DFT results

SrLaAu4Sn4 in P4mm, 1/1 SL by vdW-DF2 => N(E) within ~0.4 eV of E_F 0.410 states/eV per atom